DFT results

r2SCAN+U run on CaYPuO₆ (P-31c) finished: E_above_hull = 111 meV/atom, ρ_calc = 5.85 g/cm³